Simulation summary

At the r2SCAN+U with the gap of HSE06, with independent particles level, Na3MoO4 (space group Pmn21) shows a film's extinction coefficient k at 365 nm of 0.09 and a film's refractive index n at 365 nm of 1.87. According to r2SCAN, with independent particles, Sc8ZrN6 (space group R-3) has a film's extinction coefficient k at 365 nm of 0.89 and a film's refractive index n at 365 nm of 1.77.